Simulation summary

r2SCAN predicts that Ag2HgGeS4 [I-42m] has an electric field gradient V_zz at Ge of -0.43 ×10²¹ V/m², a magnitude of C_Q(Ge) of 2.06 MHz and a maximum germanium nuclear quadrupole resonance (NQR) frequency of 0.343 MHz.

r2SCAN predicts that orthorhombic PtPd₂Mn₂ [Immm] has an electric field gradient V_zz at Pt of 12.8 ×10²¹ V/m² and an EFG asymmetry (Pt) of 0.63.

r2SCAN predicts that orthorhombic Au₂AgBa₈N [Cmmm] has an electric field gradient V_zz at Au of 2.58 ×10²¹ V/m², an EFG asymmetry (Au) of 0.11, a magnitude of C_Q(Au) of 34.1 MHz and a maximum gold nuclear quadrupole resonance (NQR) frequency of 17.1 MHz.

r2SCAN+rVV10 predicts that orthorhombic PtSr₂Ba [Cmcm] has an electric field gradient V_zz at Pt of -18.2 ×10²¹ V/m² and an EFG asymmetry (Pt) of 0.60.

r2SCAN gives hexagonal Pt₃Rh₃Mo₂ [P6̄m2] an electric field gradient V_zz at Pt of -4.04 ×10²¹ V/m² and an EFG asymmetry (Pt) of 0.59.

r2SCAN predicts that tetragonal PtNiSc₂ [P4/mmm] has an electric field gradient V_zz at Pt of -5.32 ×10²¹ V/m² and an EFG asymmetry (Pt) of 0.00.

r2SCAN predicts that Y6Au2Se [P21/c] has an electric field gradient V_zz at Au of 21.0 ×10²¹ V/m², an EFG asymmetry (Au) of 0.93, a magnitude of C_Q(Au) of 277 MHz and a maximum gold nuclear quadrupole resonance (NQR) frequency of 157 MHz.

r2SCAN gives tetragonal Au₂Pt₅Mg [I4/mmm] an electric field gradient V_zz at Au of -0.42 ×10²¹ V/m² and an EFG asymmetry (Au) of 0.00.

r2SCAN gives monoclinic PtPd₆Nb₂ [C2/m] an electric field gradient V_zz at Pt of -19.2 ×10²¹ V/m² and an EFG asymmetry (Pt) of 0.47.

r2SCAN+rVV10 gives hexagonal AuPdSr₂Sb₂ [P6̄m2] an electric field gradient V_zz at Au of 34.2 ×10²¹ V/m², an EFG asymmetry (Au) of 0.00, a magnitude of C_Q(Au) of 452 MHz and a maximum gold nuclear quadrupole resonance (NQR) frequency of 226 MHz.

r2SCAN predicts that monoclinic PtNiCa₄ [C2/c] has an electric field gradient V_zz at Pt of 9.72 ×10²¹ V/m² and an EFG asymmetry (Pt) of 0.55.

r2SCAN predicts that tetragonal SnPt₉Hf₂ [P4/mmm] has an electric field gradient V_zz at Hf of -0.44 ×10²¹ V/m², an EFG asymmetry (Hf) of 0.00, a magnitude of C_Q(Hf) of 35.7 MHz and a maximum hafnium nuclear quadrupole resonance (NQR) frequency of 7.64 MHz.